Calculated properties

1. SnAgNiPd [I-4m2, tetragonal], with the lattice vectors of PdNiCuSn: HSEsol total magnetic moment per atom 0.02 Bohr magnetons per atom
2. VCsSSe2 [P-1, triclinic]: N12 total magnetic moment per atom 0.08 Bohr magnetons per atom
3. NiCoLaAs2 [F222, orthorhombic]: HSE06 hybrid DFT total magnetic moment per atom 0.38 Bohr magnetons per atom
4. V2Ba2Se2OF2 [I4/mmm, tetragonal], uniaxially strained by -0.75% along [100]: r2SCAN meta-GGA (remark: not the ground state; doubtful: two programs disagree under PBEsol) total magnetic moment per atom 0.67 Bohr magnetons per atom
5. SnMn2Se4 [Cmmm, orthorhombic]: r2SCAN+rVV10 total magnetic moment per atom 0.00 Bohr magnetons per atom
6. Ni8LiCu3 [P-3m1]: r2SCAN+rVV10 total magnetic moment per atom 0.41 Bohr magnetons per atom
7. BaMn2Sn2 [I4/mmm], +0.75% shear strain between [100] and [001]: DFT (PBEsol) total magnetic moment per atom 0.00 Bohr magnetons per atom
8. NiPtIr2 [I-4m2, tetragonal], with the lattice vectors of Ir2CoNi: HSE06 hybrid DFT total magnetic moment per atom 0.31 Bohr magnetons per atom
9. PtNO2F6 [Cmmm, orthorhombic]: DFT (PBEsol) total magnetic moment per atom 0.09 Bohr magnetons per atom
10. ScTiFe2Re2 [Imm2]: r2SCAN meta-GGA (remark: doubtful) total magnetic moment per atom 0.70 Bohr magnetons per atom
11. Hf2NbTiCr2N6 [C2, monoclinic]: WC total magnetic moment per atom 0.37 Bohr magnetons per atom
12. CoAgCuBr4 [I-4, tetragonal], uniaxially strained by +3% along [110]: HSE06 hybrid DFT total magnetic moment per atom 0.43 Bohr magnetons per atom
13. Fe3Ni5 [P2/m]: HISS (remark: doubtful: it relaxed to a cell whose proportions differ from the given one's by over 8%) total magnetic moment per atom 1.70 Bohr magnetons per atom
14. NiO [R-3m], -0.75% uniaxial strain along [11-20]: MS0 total magnetic moment per atom 0.00 Bohr magnetons per atom
15. Pd7V [Fm-3m, cubic]: HSE06 hybrid DFT total magnetic moment per atom 0.14 Bohr magnetons per atom
16. Ni2CuCo [P2/m, monoclinic]: DFT (PBEsol) total magnetic moment per atom 0.65 Bohr magnetons per atom
17. VAl2Ga3Fe6 [Immm, orthorhombic]: DFT (PBEsol) total magnetic moment per atom 0.20 Bohr magnetons per atom
18. RhNa2 [Fm-3m, cubic], external pressure of 3 GPa: r2SCAN meta-GGA total magnetic moment per atom 0.00 Bohr magnetons per atom
19. Co2CaO6 [P-31m, trigonal], uniaxially strained by +1.5% along [11-20]: r2SCAN+rVV10 total magnetic moment per atom 0.44 Bohr magnetons per atom
20. MnTiBa2O6 [Fm-3m, cubic]: r2SCAN+rVV10 (remark: not the ground state) total magnetic moment per atom 0.30 Bohr magnetons per atom
21. double perovskite HoBa2SbO6, ε_biax = -1.5% in the (001) plane: HSE06 hybrid DFT (remark: not the ground state) total magnetic moment per atom 0.40 Bohr magnetons per atom
22. NiFe2Mn2 [I4mm, tetragonal], uniaxially strained by -0.5% along [001]: r2SCAN+rVV10 total magnetic moment per atom 2.82 Bohr magnetons per atom
23. VS2 [R-3m, rhombohedral], with the lattice vectors of NbS2: r2SCAN+rVV10 total magnetic moment per atom 0.33 Bohr magnetons per atom
24. CrLi2OF5 [Cm, monoclinic], with the lattice vectors of Li2MoOF5: r2SCAN meta-GGA total magnetic moment per atom 0.11 Bohr magnetons per atom